Computed values

compound; symmetry; system; functional; remark; calculated direct band gap [eV]; experimental value
alpha-PbAlO(BO₃); -; -; HSE; -; 4.29; -
spinel CdIn2O4; Fd-3m; on the r2SCAN structure; HLE17; -; 2.16; -
α-MnMoO₄; -; -; PBE0; -; 4.57; -
Cs₂CrO₄; Pnma, #62; -; r²SCAN; -; 3.47; -
Na2Zn3(SeO3)4; C2/c; on the r2SCAN structure; G0W0 from r2SCAN; -; 6.40; -
CsCl-type TlBr; -; r2SCAN+rVV10 optimized structure; HSE06 with spin-orbit coupling; -; 2.25; smallest direct gap = 3.02 eV
wurtzite ZnS; -; r²SCAN-relaxed geometry; QSGW with the vertex; -; 3.96; band gap = 3.91 eV (2H, 2 K, gap at Gamma)
Li₂ZnGe; F4̄3m, #216; r²SCAN-relaxed geometry; DD-RSH-CAM with spin-orbit coupling; -; 1.28; -
PbVO₂(SeO₃)F; Pbca, #61; -; optB86b-vdW; -; 2.66; -
Ge; -; r²SCAN-relaxed geometry; HSE; -; 0.77; -
vacancy-ordered double perovskite Cs₂TeI₆; -; r2SCAN+rVV10 optimized structure; PBE0; -; 2.74; -
Tl₂Te; C2/c, #15; -; B3LYP; it relaxed far from the starting structure; 1.73; -